According to r2SCAN, MgSn2O5 [#63] has a volume per atom of 13 A^3/atom.
According to Boltzmann equation in r2SCAN, CaSiTeO6 [#149] has a proportion of κ_L due to wave-like phonon tunnelling at 300 K (Boltzmann equation, r2SCAN) of 1.30 %, a ratio of κ_L in the most conductive direction to that in the least conductive at 300 K (Boltzmann transport, r²SCAN) of 2.82, a κ_lat along the lowest-conductivity axis (T = 300 K, BTE, r²SCAN) of 6.17 W/(m·K), an average phonon broadening relative to mode frequency at 300 K from the BTE with the r2SCAN functional of 0.86 % and a κ_l,avg at T = 300 K (r²SCAN) of 13.6 W/(m·K).
According to r2SCAN+rVV10, a (114)-oriented surface of Cu2MgSnTe4 [#82] (remark: may be polar) has a γ_surf of 0.5 J m-2.
At the r2SCAN, at 300 K with vibrations level, HfZr2C3 [#71] shows a vibrationally corrected r²SCAN volume at 300 K of 12.99 A^3/atom.
According to Boltzmann equation in r2SCAN, ZrTiInN [#164] has a proportion of κ_L due to wave-like phonon tunnelling at 300 K (Boltzmann equation, r2SCAN) of 0.56 % and a mode-averaged phonon linewidth normalized by frequency at 300 K with the r2SCAN meta-GGA of 0.6 %.
At the HSE06 with spin-orbit coupling level, zircon-type CaCrO4 shows a calculated VBM–CBM gap of 3.7 eV.
According to AMSET without the carriers' screening of phonons (r2SCAN's bands fitted to HSE06's, with spin-orbit coupling), Cu2CdSiSeS3 [#31] (temperature: 600, bands: hse06, carriers: electrons, doping: 19) has a Seebeck coefficient calculated with AMSET at 600 K and an electron concentration of 10¹⁹ cm⁻³ of -204 μV/K, an n-type PF_max at 600 K calculated with AMSET of 5.0 μW/(cm K²), an n-type PF_max at 600 K (AMSET, best axis) of 6.1 μW/(cm K²), a ratio of the maximum n-type power factor along the best axis to the worst-axis power factor at the same carrier concentration (AMSET, 600 K) of 1.5 and a zT_max (n-type, 600 K, assumed κ_lat) of 0.25.
At the r2SCAN, for the best-conducting or the mean polarisation level, C14 MgCo2 shows a first plasmon energy E_p (best-conducting or mean polarisation) of 13.02 eV.